Q: What does r2SCAN on r2SCAN+rVV10 geometries give for a Zn atom (in C2H5Zn; bonded to C, and to 2 N of the surface) of the adsorbed product of the step N-H* + ZnEt2 → N-ZnEt* + C2H6 on (NH₂ + H)/AlN(101̄0) (one Al-NH₂ bond per top Al, one N-H bond per top N) (adsorption density 1.08 nm⁻²) (remark: the product may have lower forms)?
A: The Q_Bader of Zn (ground state) is 0.93 e, the Bader charge on Zn in the core-hole state, including the charge of the hole is 1.47 e and the Bader electron gain ΔN of the adsorbate in response to core ionization (overestimates the transferred charge) is 0.27.

Task: estimate the r2SCAN on r2SCAN+rVV10 geometries result for a surface Zn atom (bonded to 4 O; 2.6 Å below the adsorbate-free surface's top heavy atom) beside intact adsorbed (3-dimethylaminopropyl)dimethylindium on amorphous InGaZnO₄ surface at a coverage of 6.9 OH per nm² (adsorption density 0.86 nm⁻²) (remark: one small patch, and a learned potential made the glass; the surface is metastable, as it has a lower form; partly dissociated, with a bond stretched by over 18%; a bond of the surface opens).
Answer: Q_Bader of Zn (ground state) 1.30 e and Bader charge on Zn in the core-hole state, including the charge of the hole 1.90 e

Task: estimate the r²SCAN result for cleavage fracture on a (100) plane decorated with Zn_Mo substitutional defects in molybdenum [Im3̄m] (2.52 Zn atoms/nm² (1 per 4 primitive surface cells), charge-neutral supercell, cleaved between atomic layers 1.58 Å apart, Zn on the relaxed cleavage surface) (remark: r2SCAN probably overstates the clean faces' magnetism).
Answer: partial charge on zinc from Bader analysis -0.20 e, minimum Zn-Mo distance 2.716 Å and Zn height above the topmost host atom 0.18 Å

Q: What does r²SCAN give for a Ga_Al-Zn_Al pair in alpha-aluminum(III) oxide (charge -1, atom: Zn with 6 O at 1.94 to 2.19 Å, part of the defect)?
A: The QTAIM atomic charge of Zn in the ground state is 1.35 e.